Q: What does HSE06 give for La<sub>5</sub>YNi<sub>4</sub>Au<sub>4</sub> (P-1)?
A: The calculated energy gap is 0.00 eV.

Task: estimate the HSE06 result for a neutral H interstitial (H<sub>i</sub>) in Rh<sub>3</sub>Zn (P6<sub>3</sub>/mmc) (24-atom host supercell).
Answer: average DOS within approximately ±0.4 eV of the Fermi level 0.564 states/eV per atom